compound, system, method, remark, result
the gas-phase reaction GaMe2 → GaMe + Me, -, a collision-limit estimate on CCSD(T)//PBE0-D3(BJ), not checked against measurements, log10 of an upper bound on the high-pressure rate constant in s⁻¹ (200 °C) 2.4; log10 of an upper bound on the high-pressure rate constant in s⁻¹ (300 °C) 5.0; log10 of an upper bound on the high-pressure rate constant in s⁻¹ (400 °C) 6.7
gas-phase reaction Sn(NMe2)2(OiPr)2 → Sn(NMe2)2(OiPr) + OiPr, -, a collision-limit estimate on PBE0-D3(BJ), not checked against measurements, log10 of an upper bound on the high-pressure rate constant in s⁻¹ (200 °C) -11.8; log10 of an upper bound on the high-pressure rate constant in s⁻¹ (300 °C) -6.1; log10 of an upper bound on the high-pressure rate constant in s⁻¹ (400 °C) -2.1
gas-phase reaction Ga(nacnac) → Ga + nacnac, "nacnac: N,N'-dimethyl-2,4-pentanediiminato", a collision-limit estimate on ωB97M-V//PBE0-D3(BJ), not checked against measurements, log10 of an upper bound on the high-pressure rate constant in s⁻¹ (200 °C) -24.0; log10 of an upper bound on the high-pressure rate constant in s⁻¹ (300 °C) -16.7; log10 of an upper bound on the high-pressure rate constant in s⁻¹ (400 °C) -11.5
the gas-phase reaction SnH3(NEtMe) → SnH2(NEtMe) + H, -, a collision-limit estimate on ωB97M-V//PBE0-D3(BJ), not checked against measurements, log10 of an upper bound on the high-pressure rate constant in s⁻¹ (200 °C) -16.3; log10 of an upper bound on the high-pressure rate constant in s⁻¹ (300 °C) -10.5; log10 of an upper bound on the high-pressure rate constant in s⁻¹ (400 °C) -6.4
gas-phase reaction PMe2(SiMe3) → PMe2 + SiMe3, -, a collision-limit estimate on ωB97M-V//PBE0-D3(BJ), not checked against measurements, log10 of an upper bound on the high-pressure rate constant in s⁻¹ (200 °C) -14.6; log10 of an upper bound on the high-pressure rate constant in s⁻¹ (300 °C) -8.7; log10 of an upper bound on the high-pressure rate constant in s⁻¹ (400 °C) -4.6
gas-phase reaction ZrCl3(NHMe) → ZrCl3 + NHMe, -, a collision-limit estimate on r2SCAN-D4//PBE0-D3(BJ), not checked against measurements, log10 of an upper bound on the high-pressure rate constant in s⁻¹ (200 °C) -23.1; log10 of an upper bound on the high-pressure rate constant in s⁻¹ (300 °C) -15.8; log10 of an upper bound on the high-pressure rate constant in s⁻¹ (400 °C) -10.7
the gas-phase reaction CuCl(C2H4) → CuCl + C2H4, -, a collision-limit estimate on CCSD(T)//PBE0-D3(BJ), not checked against measurements, log10 of an upper bound on the high-pressure rate constant in s⁻¹ (200 °C) -2.3; log10 of an upper bound on the high-pressure rate constant in s⁻¹ (300 °C) 1.1; log10 of an upper bound on the high-pressure rate constant in s⁻¹ (400 °C) 3.5
gas-phase reaction Rh(acac)(chd) → Rh(acac) + chd, "acac: acetylacetonato, chd: 1,3-cyclohexadiene", a collision-limit estimate on r2SCAN-D4//PBE0-D3(BJ), not checked against measurements; a ground state's spin is unsure, log10 of an upper bound on the high-pressure rate constant in s⁻¹ (200 °C) -16.6; log10 of an upper bound on the high-pressure rate constant in s⁻¹ (300 °C) -10.1; log10 of an upper bound on the high-pressure rate constant in s⁻¹ (400 °C) -5.6
gas-phase reaction CoF3 → CoF2 + F, -, a collision-limit estimate on CCSD(T)//PBE0-D3(BJ), not checked against measurements; a large T1 diagnostic; the program warned about an electronic state, log10 of an upper bound on the high-pressure rate constant in s⁻¹ (200 °C) -18.9; log10 of an upper bound on the high-pressure rate constant in s⁻¹ (300 °C) -12.8; log10 of an upper bound on the high-pressure rate constant in s⁻¹ (400 °C) -8.5
gas-phase reaction MoO2(OMe)2 → MoO2(OMe) + OMe, -, a collision-limit estimate on PBE0-D3(BJ), not checked against measurements, log10 of an upper bound on the high-pressure rate constant in s⁻¹ (200 °C) -23.6; log10 of an upper bound on the high-pressure rate constant in s⁻¹ (300 °C) -16.1; log10 of an upper bound on the high-pressure rate constant in s⁻¹ (400 °C) -10.8
gas-phase reaction YHCl2 → YCl2 + H, -, a collision-limit estimate on r2SCAN-D4//PBE0-D3(BJ), not checked against measurements, log10 of an upper bound on the high-pressure rate constant in s⁻¹ (200 °C) -15.7; log10 of an upper bound on the high-pressure rate constant in s⁻¹ (300 °C) -10.1; log10 of an upper bound on the high-pressure rate constant in s⁻¹ (400 °C) -6.2
gas-phase reaction Rh(allyl)(CO)3 → Rh(CO)3 + allyl, -, a collision-limit estimate on ωB97M(2)//PBE0-D3(BJ), not checked against measurements; far from the other functionals, log10 of an upper bound on the high-pressure rate constant in s⁻¹ (200 °C) -9.1; log10 of an upper bound on the high-pressure rate constant in s⁻¹ (300 °C) -4.0; log10 of an upper bound on the high-pressure rate constant in s⁻¹ (400 °C) -0.4
gas-phase reaction ZrCl3(acac) → ZrCl3 + acac, acac: acetylacetonato, a collision-limit estimate on r2SCAN-D4//PBE0-D3(BJ), not checked against measurements, log10 of an upper bound on the high-pressure rate constant in s⁻¹ (200 °C) -34.2; log10 of an upper bound on the high-pressure rate constant in s⁻¹ (300 °C) -24.7; log10 of an upper bound on the high-pressure rate constant in s⁻¹ (400 °C) -18.0
gas-phase reaction Ti(NMe2)2(OiPr)2 → Ti(NMe2)2(OiPr) + OiPr, -, a collision-limit estimate on PBE0-D3(BJ), not checked against measurements, log10 of an upper bound on the high-pressure rate constant in s⁻¹ (200 °C) -25.2; log10 of an upper bound on the high-pressure rate constant in s⁻¹ (300 °C) -17.1; log10 of an upper bound on the high-pressure rate constant in s⁻¹ (400 °C) -11.5
gas-phase reaction CuCp(CNMe) → CuCp + CNMe, CNMe: methyl isocyanide, a collision-limit estimate on r2SCAN-D4//PBE0-D3(BJ), not checked against measurements, log10 of an upper bound on the high-pressure rate constant in s⁻¹ (200 °C) -12.4; log10 of an upper bound on the high-pressure rate constant in s⁻¹ (300 °C) -7.2; log10 of an upper bound on the high-pressure rate constant in s⁻¹ (400 °C) -3.6
gas-phase reaction NbCl4I → NbCl4 + I, -, a collision-limit estimate on r2SCAN-D4//PBE0-D3(BJ), not checked against measurements, log10 of an upper bound on the high-pressure rate constant in s⁻¹ (200 °C) -0.8; log10 of an upper bound on the high-pressure rate constant in s⁻¹ (300 °C) 2.2; log10 of an upper bound on the high-pressure rate constant in s⁻¹ (400 °C) 4.4
the gas-phase reaction Ga(iPr-fmd) → Ga + iPr-fmd, "iPr-fmd: N,N'-diisopropylformamidinato", a collision-limit estimate on r2SCAN-D4//PBE0-D3(BJ), not checked against measurements, log10 of an upper bound on the high-pressure rate constant in s⁻¹ (200 °C) -20.7; log10 of an upper bound on the high-pressure rate constant in s⁻¹ (300 °C) -14.1; log10 of an upper bound on the high-pressure rate constant in s⁻¹ (400 °C) -9.4
gas-phase reaction GeMe3I → GeMe3 + I, -, a collision-limit estimate on r2SCAN-D4//PBE0-D3(BJ), not checked against measurements, log10 of an upper bound on the high-pressure rate constant in s⁻¹ (200 °C) -16.2; log10 of an upper bound on the high-pressure rate constant in s⁻¹ (300 °C) -10.5; log10 of an upper bound on the high-pressure rate constant in s⁻¹ (400 °C) -6.5
gas-phase reaction ZrMe4 → ZrMe3 + Me, -, a collision-limit estimate on r2SCAN-D4//PBE0-D3(BJ), not checked against measurements, log10 of an upper bound on the high-pressure rate constant in s⁻¹ (200 °C) -13.9; log10 of an upper bound on the high-pressure rate constant in s⁻¹ (300 °C) -8.2; log10 of an upper bound on the high-pressure rate constant in s⁻¹ (400 °C) -4.2
gas-phase reaction AlMe2(NCO) → AlMe2 + NCO, -, a collision-limit estimate on r2SCAN-D4//PBE0-D3(BJ), not checked against measurements, log10 of an upper bound on the high-pressure rate constant in s⁻¹ (200 °C) -38.2; log10 of an upper bound on the high-pressure rate constant in s⁻¹ (300 °C) -28.3; log10 of an upper bound on the high-pressure rate constant in s⁻¹ (400 °C) -21.4
gas-phase reaction SeBr2 → SeBr + Br, -, a collision-limit estimate on PBE0-D3(BJ), not checked against measurements, log10 of an upper bound on the high-pressure rate constant in s⁻¹ (200 °C) -6.3; log10 of an upper bound on the high-pressure rate constant in s⁻¹ (300 °C) -2.5; log10 of an upper bound on the high-pressure rate constant in s⁻¹ (400 °C) 0.2
the gas-phase reaction Al(thd)3 → Al(thd)2 + thd, "thd: 2,2,6,6-tetramethyl-3,5-heptanedionato", a collision-limit estimate on PBE0-D3(BJ), not checked against measurements, log10 of an upper bound on the high-pressure rate constant in s⁻¹ (200 °C) -26.6; log10 of an upper bound on the high-pressure rate constant in s⁻¹ (300 °C) -18.0; log10 of an upper bound on the high-pressure rate constant in s⁻¹ (400 °C) -12.0
gas-phase reaction Ru(C6H6)(C4H6) → Ru(C4H6) + C6H6, C4H6: butadiene, a collision-limit estimate on r2SCAN-D4//PBE0-D3(BJ), not checked against measurements, log10 of an upper bound on the high-pressure rate constant in s⁻¹ (200 °C) -14.7; log10 of an upper bound on the high-pressure rate constant in s⁻¹ (300 °C) -8.9; log10 of an upper bound on the high-pressure rate constant in s⁻¹ (400 °C) -4.8
gas-phase reaction NiI2 → NiI + I, -, a collision-limit estimate on CCSD(T)//PBE0-D3(BJ), not checked against measurements; spin-orbit coupling is treated only roughly; the program warned about an electronic state, log10 of an upper bound on the high-pressure rate constant in s⁻¹ (200 °C) -8.2; log10 of an upper bound on the high-pressure rate constant in s⁻¹ (300 °C) -3.9; log10 of an upper bound on the high-pressure rate constant in s⁻¹ (400 °C) -0.9
gas-phase reaction Ti(C5Me5)(NH2)3 → Ti(C5Me5)(NH2)2 + NH2, -, a collision-limit estimate on PBE0-D3(BJ), not checked against measurements, log10 of an upper bound on the high-pressure rate constant in s⁻¹ (200 °C) -15.5; log10 of an upper bound on the high-pressure rate constant in s⁻¹ (300 °C) -9.5; log10 of an upper bound on the high-pressure rate constant in s⁻¹ (400 °C) -5.4
gas-phase reaction ZrCl3(NEt2) → ZrCl2(NEt2) + Cl, -, a collision-limit estimate on r2SCAN-D4//PBE0-D3(BJ), not checked against measurements, log10 of an upper bound on the high-pressure rate constant in s⁻¹ (200 °C) -36.9; log10 of an upper bound on the high-pressure rate constant in s⁻¹ (300 °C) -27.4; log10 of an upper bound on the high-pressure rate constant in s⁻¹ (400 °C) -20.8
the gas-phase reaction BMe2F → BMeF + Me, -, a collision-limit estimate on ωB97M-V//PBE0-D3(BJ), not checked against measurements, log10 of an upper bound on the high-pressure rate constant in s⁻¹ (200 °C) -31.0; log10 of an upper bound on the high-pressure rate constant in s⁻¹ (300 °C) -22.3; log10 of an upper bound on the high-pressure rate constant in s⁻¹ (400 °C) -16.2
gas-phase reaction Mg(acac)2(NMe3) → Mg(acac)2 + NMe3, acac: acetylacetonato, a collision-limit estimate on r2SCAN-D4//PBE0-D3(BJ), not checked against measurements; at the collision or kT/h limit, log10 of an upper bound on the high-pressure rate constant in s⁻¹ (400 °C) 13.1
gas-phase reaction Sn(EtCp)2 → Sn(EtCp) + EtCp, -, a collision-limit estimate on CCSD(T)//PBE0-D3(BJ), not checked against measurements, log10 of an upper bound on the high-pressure rate constant in s⁻¹ (200 °C) -9.6; log10 of an upper bound on the high-pressure rate constant in s⁻¹ (300 °C) -4.3; log10 of an upper bound on the high-pressure rate constant in s⁻¹ (400 °C) -0.6
gas-phase reaction AlMe2(iPr) → AlMe2 + iPr, -, a collision-limit estimate on CCSD(T)//PBE0-D3(BJ), not checked against measurements, log10 of an upper bound on the high-pressure rate constant in s⁻¹ (200 °C) -14.6; log10 of an upper bound on the high-pressure rate constant in s⁻¹ (300 °C) -8.8; log10 of an upper bound on the high-pressure rate constant in s⁻¹ (400 °C) -4.7
gas-phase reaction MgCp(NH2) → MgCp + NH2, -, a collision-limit estimate on ωB97M(2)//PBE0-D3(BJ), not checked against measurements, log10 of an upper bound on the high-pressure rate constant in s⁻¹ (200 °C) -21.4; log10 of an upper bound on the high-pressure rate constant in s⁻¹ (300 °C) -14.8; log10 of an upper bound on the high-pressure rate constant in s⁻¹ (400 °C) -10.2
the gas-phase reaction Sb(OH)2 → Sb(OH) + OH, -, a collision-limit estimate on ωB97M(2)//PBE0-D3(BJ), not checked against measurements, log10 of an upper bound on the high-pressure rate constant in s⁻¹ (200 °C) -20.5; log10 of an upper bound on the high-pressure rate constant in s⁻¹ (300 °C) -14.0; log10 of an upper bound on the high-pressure rate constant in s⁻¹ (400 °C) -9.5